Calculated properties

[RPBE] orthorhombic Ti4HfN5 (Immm): density of states within about 0.2 eV of the Fermi level = 0.421 states/eV per atom